Crystal  Space group  System  Functional  Remark  Result
β-BaZrP2O8  -  -  r²SCAN+D3(BJ)-ATM  -  mean atomic volume 15.0 A^3/atom
Zr2C  P-3m1  -  revTPSS  -  average DOS within approximately ±0.2 eV of the Fermi level 0.688 states/eV per atom; average electron speed at the Fermi level 2.875 10⁵ m/s
ZrNi2P2  P-3m1  -  r²SCAN+rVV10  -  formation energy per atom -1.01 eV/atom
MgSe2  Pnnm  cell parameters taken from MgTe2  DFT-PBEsol  doubtful  static dielectric constant ε0 29.2
LaRh2B2C  I4/mmm  -  DFT-PBEsol  -  frequency of the lowest Γ-point optical mode (negative values denote imaginary frequencies) 108.3 cm^-1
PbZn3S2Se2  Pm  -  DFT-PBEsol  -  static dielectric constant ε0 12.1
TiRhNiAl  F-43m  -  r²SCAN+rVV10  -  mean atomic volume 13.3 A^3/atom
Al4BAs3Bi2  R3m  -  DFT-r2SCAN  -  formation energy per atom -0.01 eV/atom
Ca2NiPtIn4  Amm2  -  DFT-HSE06  -  compression modulus 67 GPa
RhCdAuZn3  I4/mmm  -  r²SCAN+SOC  -  average DOS within approximately ±0.4 eV of the Fermi level 0.272 states/eV per atom; energy relative to the composition-weighted average of RhAu2Zn3 and RhCd2Zn3 in their P4/mmm forms -25.26 meV atom⁻¹
H2Pb2SOI2  Cm  -  DFT-r2SCAN  -  theoretical minimum direct band gap 2.284 eV
Na4BaSb2  R-3m  -  DFT-r2SCAN  -  hole effective mass mh* harmonically averaged over directions 0.563 m_0